Relaxed structures from a DFT study of the solute Co on the (111) surface of Rh (Fm-3m); unreconstructed, with the B step (close-packed, with a triangular microfacet), on the vicinal (332) surface with terraces 12.3 Å wide, one Co per 8.0 Å of step

They can include metastable forms, forms that only their symmetry keeps from distorting, and reference structures, such as a clean host or a free molecule. Many lattices were held, and may come from another functional.

A slab (1 Co and 80 Rh atoms, net moment 2 μB), relaxed in PBEsol with the first 39 atoms held:
81
Lattice="8.0059 0 0 0 12.5169 0 0 0 24.5" pbc="T T F"
Rh 1.334 7.965 5.52
Rh 4.003 7.965 5.52
Rh 6.672 7.965 5.52
Rh 0 10.241 5.922
Rh 2.669 10.241 5.922
Rh 5.337 10.241 5.922
Rh 1.334 0 6.325
Rh 4.003 0 6.325
Rh 6.672 0 6.325
Rh 0 2.276 6.727
Rh 2.669 2.276 6.727
Rh 5.337 2.276 6.727
Rh 1.334 4.552 7.129
Rh 4.003 4.552 7.129
Rh 6.672 4.552 7.129
Rh 0 6.827 7.532
Rh 2.669 6.827 7.532
Rh 5.337 6.827 7.532
Rh 1.334 9.103 7.934
Rh 4.003 9.103 7.934
Rh 6.672 9.103 7.934
Rh 0 11.379 8.336
Rh 2.669 11.379 8.336
Rh 5.337 11.379 8.336
Rh 1.334 1.138 8.738
Rh 4.003 1.138 8.738
Rh 6.672 1.138 8.738
Rh 0 3.414 9.141
Rh 2.669 3.414 9.141
Rh 5.337 3.414 9.141
Rh 1.334 5.69 9.543
Rh 4.003 5.69 9.543
Rh 6.672 5.69 9.543
Rh 0 7.965 9.945
Rh 2.669 7.965 9.945
Rh 5.337 7.965 9.945
Rh 1.334 10.241 10.348
Rh 4.003 10.241 10.348
Rh 6.672 10.241 10.348
Rh 0 12.511 10.735
Rh 2.673 12.514 10.729
Rh 5.333 12.514 10.729
Rh 1.335 2.269 11.146
Rh 6.671 2.269 11.146
Rh 4.003 2.27 11.15
Rh 0 4.531 11.556
Rh 2.668 4.53 11.552
Rh 5.338 4.53 11.552
Rh 1.334 6.793 11.958
Rh 4.003 6.791 11.959
Rh 6.672 6.793 11.958
Rh 2.671 9.085 12.346
Rh 5.335 9.085 12.346
Rh 0 9.093 12.35
Rh 4.003 11.365 12.748
Rh 1.323 11.35 12.758
Rh 6.683 11.35 12.758
Rh 0 1.109 13.125
Rh 2.669 1.108 13.126
Rh 5.336 1.108 13.126
Rh 1.335 3.401 13.539
Rh 4.003 3.41 13.54
Rh 6.671 3.401 13.539
Rh 0 5.731 14.015
Rh 2.665 5.724 14.011
Rh 5.341 5.724 14.011
Rh 1.323 7.999 14.329
Rh 4.003 7.976 14.334
Rh 6.683 7.999 14.329
Co 0 10.246 14.631
Rh 2.652 10.231 14.711
Rh 5.353 10.231 14.711
Rh 1.322 12.497 15.103
Rh 4.003 12.511 15.111
Rh 6.684 12.497 15.103
Rh 0 2.235 15.501
Rh 2.663 2.237 15.501
Rh 5.343 2.237 15.501
Rh 4.003 4.446 15.86
Rh 1.334 4.455 15.856
Rh 6.672 4.455 15.856

A slab (1 Co and 80 Rh atoms, net moment 2.4 μB), relaxed in PBEsol with the first 39 atoms held:
81
Lattice="8.0059 0 0 0 12.5169 0 0 0 24.5" pbc="T T F"
Rh 1.334 7.965 5.52
Rh 4.003 7.965 5.52
Rh 6.672 7.965 5.52
Rh 0 10.241 5.922
Rh 2.669 10.241 5.922
Rh 5.337 10.241 5.922
Rh 1.334 0 6.325
Rh 4.003 0 6.325
Rh 6.672 0 6.325
Rh 0 2.276 6.727
Rh 2.669 2.276 6.727
Rh 5.337 2.276 6.727
Rh 1.334 4.552 7.129
Rh 4.003 4.552 7.129
Rh 6.672 4.552 7.129
Rh 0 6.827 7.532
Rh 2.669 6.827 7.532
Rh 5.337 6.827 7.532
Rh 1.334 9.103 7.934
Rh 4.003 9.103 7.934
Rh 6.672 9.103 7.934
Rh 0 11.379 8.336
Rh 2.669 11.379 8.336
Rh 5.337 11.379 8.336
Rh 1.334 1.138 8.738
Rh 4.003 1.138 8.738
Rh 6.672 1.138 8.738
Rh 0 3.414 9.141
Rh 2.669 3.414 9.141
Rh 5.337 3.414 9.141
Rh 1.334 5.69 9.543
Rh 4.003 5.69 9.543
Rh 6.672 5.69 9.543
Rh 0 7.965 9.945
Rh 2.669 7.965 9.945
Rh 5.337 7.965 9.945
Rh 1.334 10.241 10.348
Rh 4.003 10.241 10.348
Rh 6.672 10.241 10.348
Rh 0 12.511 10.735
Rh 2.669 12.51 10.736
Rh 5.336 12.51 10.736
Rh 1.333 2.271 11.144
Rh 4.003 2.269 11.146
Rh 6.673 2.271 11.144
Rh 0 4.537 11.565
Rh 2.668 4.531 11.551
Rh 5.338 4.531 11.551
Rh 1.326 6.783 11.965
Rh 4.003 6.793 11.952
Rh 6.68 6.783 11.965
Rh 0 9.079 12.345
Rh 2.669 9.077 12.349
Rh 5.337 9.077 12.349
Rh 1.337 11.36 12.75
Rh 6.669 11.36 12.75
Rh 4.003 11.364 12.751
Rh 0 1.108 13.124
Rh 2.668 1.116 13.126
Rh 5.338 1.116 13.126
Rh 1.324 3.415 13.531
Rh 4.003 3.403 13.541
Rh 6.682 3.415 13.531
Co 0 5.709 13.96
Rh 2.66 5.718 13.995
Rh 5.346 5.718 13.995
Rh 1.315 7.947 14.327
Rh 6.691 7.947 14.327
Rh 4.003 7.961 14.326
Rh 0 10.228 14.713
Rh 2.664 10.225 14.716
Rh 5.342 10.225 14.716
Rh 1.337 0.006 15.112
Rh 6.669 0.006 15.112
Rh 4.003 12.51 15.108
Rh 0 2.248 15.492
Rh 2.664 2.26 15.499
Rh 5.342 2.26 15.499
Rh 1.296 4.501 15.813
Rh 4.003 4.474 15.849
Rh 6.71 4.501 15.813

A slab (1 Co and 80 Rh atoms, net moment 2.6 μB), relaxed in PBEsol with the first 39 atoms held:
81
Lattice="8.0059 0 0 0 12.5169 0 0 0 24.5" pbc="T T F"
Rh 1.334 7.965 5.52
Rh 4.003 7.965 5.52
Rh 6.672 7.965 5.52
Rh 0 10.241 5.922
Rh 2.669 10.241 5.922
Rh 5.337 10.241 5.922
Rh 1.334 0 6.325
Rh 4.003 0 6.325
Rh 6.672 0 6.325
Rh 0 2.276 6.727
Rh 2.669 2.276 6.727
Rh 5.337 2.276 6.727
Rh 1.334 4.552 7.129
Rh 4.003 4.552 7.129
Rh 6.672 4.552 7.129
Rh 0 6.827 7.532
Rh 2.669 6.827 7.532
Rh 5.337 6.827 7.532
Rh 1.334 9.103 7.934
Rh 4.003 9.103 7.934
Rh 6.672 9.103 7.934
Rh 0 11.379 8.336
Rh 2.669 11.379 8.336
Rh 5.337 11.379 8.336
Rh 1.334 1.138 8.738
Rh 4.003 1.138 8.738
Rh 6.672 1.138 8.738
Rh 0 3.414 9.141
Rh 2.669 3.414 9.141
Rh 5.337 3.414 9.141
Rh 1.334 5.69 9.543
Rh 4.003 5.69 9.543
Rh 6.672 5.69 9.543
Rh 0 7.965 9.945
Rh 2.669 7.965 9.945
Rh 5.337 7.965 9.945
Rh 1.334 10.241 10.348
Rh 4.003 10.241 10.348
Rh 6.672 10.241 10.348
Rh 2.67 12.509 10.735
Rh 5.337 12.51 10.734
Rh 8.005 12.509 10.735
Rh 1.334 2.263 11.131
Rh 4.002 2.269 11.147
Rh 6.672 2.269 11.147
Rh 0 4.528 11.553
Rh 2.669 4.528 11.553
Rh 5.337 4.532 11.553
Rh 1.334 6.79 11.963
Rh 4.004 6.79 11.958
Rh 6.67 6.79 11.958
Rh -0.001 9.083 12.346
Rh 2.669 9.083 12.346
Rh 5.337 9.08 12.347
Rh 4.003 11.361 12.746
Rh 6.672 11.361 12.746
Rh 1.334 11.365 12.753
Rh 0.001 1.114 13.127
Rh 2.667 1.114 13.127
Rh 5.337 1.11 13.125
Rh 1.334 3.403 13.531
Rh 4.002 3.404 13.539
Rh 6.672 3.404 13.539
Rh 0.015 5.707 14.026
Rh 2.654 5.707 14.026
Rh 5.337 5.72 14.015
Rh 1.334 7.974 14.329
Rh 4.004 7.972 14.331
Rh 6.671 7.972 14.331
Rh 0 10.235 14.716
Rh 2.668 10.235 14.716
Rh 5.337 10.243 14.716
Rh 1.334 0.013 15.115
Rh 4.007 -0.001 15.111
Rh 6.668 -0.001 15.111
Rh 5.337 2.246 15.503
Rh 0.013 2.266 15.502
Rh 2.656 2.266 15.502
Co 1.334 4.421 15.757
Rh 3.99 4.454 15.858
Rh 6.684 4.454 15.858

A slab (1 Co and 81 Rh atoms, net moment 3 μB), relaxed in PBEsol with the first 39 atoms held:
82
Lattice="8.0059 0 0 0 12.5169 0 0 0 24.5" pbc="T T F"
Rh 1.334 7.965 5.52
Rh 4.003 7.965 5.52
Rh 6.672 7.965 5.52
Rh 0 10.241 5.922
Rh 2.669 10.241 5.922
Rh 5.337 10.241 5.922
Rh 1.334 0 6.325
Rh 4.003 0 6.325
Rh 6.672 0 6.325
Rh 0 2.276 6.727
Rh 2.669 2.276 6.727
Rh 5.337 2.276 6.727
Rh 1.334 4.552 7.129
Rh 4.003 4.552 7.129
Rh 6.672 4.552 7.129
Rh 0 6.827 7.532
Rh 2.669 6.827 7.532
Rh 5.337 6.827 7.532
Rh 1.334 9.103 7.934
Rh 4.003 9.103 7.934
Rh 6.672 9.103 7.934
Rh 0 11.379 8.336
Rh 2.669 11.379 8.336
Rh 5.337 11.379 8.336
Rh 1.334 1.138 8.738
Rh 4.003 1.138 8.738
Rh 6.672 1.138 8.738
Rh 0 3.414 9.141
Rh 2.669 3.414 9.141
Rh 5.337 3.414 9.141
Rh 1.334 5.69 9.543
Rh 4.003 5.69 9.543
Rh 6.672 5.69 9.543
Rh 0 7.965 9.945
Rh 2.669 7.965 9.945
Rh 5.337 7.965 9.945
Rh 1.334 10.241 10.348
Rh 4.003 10.241 10.348
Rh 6.672 10.241 10.348
Rh 2.669 12.504 10.736
Rh 5.34 12.506 10.738
Rh 8.003 12.506 10.738
Rh 1.334 2.264 11.141
Rh 4.003 2.264 11.141
Rh 6.672 2.267 11.147
Rh 2.669 4.52 11.543
Rh 5.339 4.528 11.554
Rh 8.004 4.528 11.554
Rh 1.331 6.796 11.948
Rh 4.006 6.796 11.948
Rh 6.672 6.793 11.951
Rh 0.006 9.078 12.351
Rh 2.669 9.077 12.362
Rh 5.332 9.078 12.351
Rh 1.338 11.359 12.758
Rh 4 11.359 12.758
Rh 6.672 11.351 12.756
Rh 2.669 1.112 13.132
Rh 5.339 1.11 13.134
Rh 8.004 1.11 13.134
Rh 1.331 3.389 13.529
Rh 4.007 3.389 13.529
Rh 6.672 3.396 13.541
Rh 2.669 5.672 13.916
Rh 5.351 5.718 13.995
Rh 7.992 5.718 13.995
Rh 6.672 7.973 14.329
Rh 1.33 7.954 14.403
Rh 4.007 7.954 14.403
Rh 0.005 10.232 14.719
Rh 2.669 10.235 14.737
Rh 5.332 10.232 14.719
Rh 1.335 0.017 15.12
Rh 4.002 0.017 15.12
Rh 6.672 12.501 15.119
Rh 2.669 2.279 15.508
Rh 5.338 2.262 15.508
Rh 8.005 2.262 15.508
Rh 1.34 4.539 15.869
Rh 3.997 4.539 15.869
Rh 6.672 4.474 15.86
Co 2.669 6.689 16.086

A slab (1 Co and 81 Rh atoms, net moment 3 μB), relaxed in PBEsol with the first 39 atoms held:
82
Lattice="8.0059 0 0 0 12.5169 0 0 0 24.5" pbc="T T F"
Rh 1.334 7.965 5.52
Rh 4.003 7.965 5.52
Rh 6.672 7.965 5.52
Rh 0 10.241 5.922
Rh 2.669 10.241 5.922
Rh 5.337 10.241 5.922
Rh 1.334 0 6.325
Rh 4.003 0 6.325
Rh 6.672 0 6.325
Rh 0 2.276 6.727
Rh 2.669 2.276 6.727
Rh 5.337 2.276 6.727
Rh 1.334 4.552 7.129
Rh 4.003 4.552 7.129
Rh 6.672 4.552 7.129
Rh 0 6.827 7.532
Rh 2.669 6.827 7.532
Rh 5.337 6.827 7.532
Rh 1.334 9.103 7.934
Rh 4.003 9.103 7.934
Rh 6.672 9.103 7.934
Rh 0 11.379 8.336
Rh 2.669 11.379 8.336
Rh 5.337 11.379 8.336
Rh 1.334 1.138 8.738
Rh 4.003 1.138 8.738
Rh 6.672 1.138 8.738
Rh 0 3.414 9.141
Rh 2.669 3.414 9.141
Rh 5.337 3.414 9.141
Rh 1.334 5.69 9.543
Rh 4.003 5.69 9.543
Rh 6.672 5.69 9.543
Rh 0 7.965 9.945
Rh 2.669 7.965 9.945
Rh 5.337 7.965 9.945
Rh 1.334 10.241 10.348
Rh 4.003 10.241 10.348
Rh 6.672 10.241 10.348
Rh 5.337 0.001 10.726
Rh 2.671 12.51 10.74
Rh 8.003 12.51 10.74
Rh 1.334 2.269 11.146
Rh 4.008 2.275 11.143
Rh 6.667 2.275 11.143
Rh 0.002 4.528 11.552
Rh 2.667 4.528 11.552
Rh 5.337 4.528 11.55
Rh 1.334 6.796 11.966
Rh 4.004 6.788 11.957
Rh 6.671 6.788 11.957
Rh 0.004 9.085 12.347
Rh 2.665 9.085 12.347
Rh 5.337 9.083 12.345
Rh 1.334 11.359 12.775
Rh 4.001 11.362 12.75
Rh 6.673 11.362 12.75
Rh 0.001 1.107 13.128
Rh 2.668 1.107 13.128
Rh 5.337 1.103 13.136
Rh 1.334 3.398 13.536
Rh 4.003 3.398 13.537
Rh 6.671 3.398 13.537
Rh 2.671 5.709 14.009
Rh 5.337 5.712 14.005
Rh 8.004 5.709 14.009
Rh 1.334 7.963 14.339
Rh 4.002 7.95 14.329
Rh 6.673 7.95 14.329
Rh 2.753 10.182 14.743
Rh 5.337 10.232 14.725
Rh 7.922 10.182 14.743
Rh 4.003 0.004 15.125
Rh 6.672 0.004 15.125
Rh 1.334 0.083 15.165
Rh 2.68 2.258 15.508
Rh 5.337 2.254 15.505
Rh 7.995 2.258 15.508
Rh 1.334 4.467 15.858
Rh 4.003 4.465 15.864
Rh 6.672 4.465 15.864
Co 1.334 10.702 16.506

A slab (1 Co and 81 Rh atoms, net moment 2.8 μB), relaxed in PBEsol with the first 39 atoms held:
82
Lattice="8.0059 0 0 0 12.5169 0 0 0 24.5" pbc="T T F"
Rh 1.334 7.965 5.52
Rh 4.003 7.965 5.52
Rh 6.672 7.965 5.52
Rh 0 10.241 5.922
Rh 2.669 10.241 5.922
Rh 5.337 10.241 5.922
Rh 1.334 0 6.325
Rh 4.003 0 6.325
Rh 6.672 0 6.325
Rh 0 2.276 6.727
Rh 2.669 2.276 6.727
Rh 5.337 2.276 6.727
Rh 1.334 4.552 7.129
Rh 4.003 4.552 7.129
Rh 6.672 4.552 7.129
Rh 0 6.827 7.532
Rh 2.669 6.827 7.532
Rh 5.337 6.827 7.532
Rh 1.334 9.103 7.934
Rh 4.003 9.103 7.934
Rh 6.672 9.103 7.934
Rh 0 11.379 8.336
Rh 2.669 11.379 8.336
Rh 5.337 11.379 8.336
Rh 1.334 1.138 8.738
Rh 4.003 1.138 8.738
Rh 6.672 1.138 8.738
Rh 0 3.414 9.141
Rh 2.669 3.414 9.141
Rh 5.337 3.414 9.141
Rh 1.334 5.69 9.543
Rh 4.003 5.69 9.543
Rh 6.672 5.69 9.543
Rh 0 7.965 9.945
Rh 2.669 7.965 9.945
Rh 5.337 7.965 9.945
Rh 1.334 10.241 10.348
Rh 4.003 10.241 10.348
Rh 6.672 10.241 10.348
Rh 0 12.51 10.741
Rh 2.671 12.514 10.74
Rh 5.335 12.514 10.74
Rh 1.338 2.27 11.149
Rh 4.003 2.287 11.124
Rh 6.668 2.27 11.149
Rh 0 4.528 11.552
Rh 2.666 4.528 11.553
Rh 5.339 4.528 11.553
Rh 1.336 6.79 11.957
Rh 4.003 6.788 11.956
Rh 6.67 6.79 11.957
Rh 0 9.086 12.344
Rh 2.668 9.087 12.349
Rh 5.338 9.087 12.349
Rh 1.33 11.364 12.762
Rh 4.003 11.356 12.759
Rh 6.676 11.364 12.762
Rh 0 1.1 13.135
Rh 2.67 1.112 13.123
Rh 5.336 1.112 13.123
Rh 1.329 3.396 13.542
Rh 4.003 3.399 13.531
Rh 6.676 3.396 13.542
Rh 0 5.713 14.005
Rh 2.67 5.713 14.009
Rh 5.336 5.713 14.009
Rh 1.337 7.962 14.325
Rh 4.003 7.96 14.326
Rh 6.669 7.962 14.325
Rh 2.67 10.223 14.729
Rh 5.336 10.223 14.729
Rh 0 10.143 14.761
Rh 4.003 0.01 15.113
Rh 1.405 0.032 15.17
Rh 6.6 0.032 15.17
Rh 0 2.249 15.52
Rh 2.672 2.259 15.501
Rh 5.333 2.259 15.501
Rh 1.333 4.467 15.861
Rh 4.003 4.466 15.865
Rh 6.672 4.467 15.861
Co 0 11.465 16.674
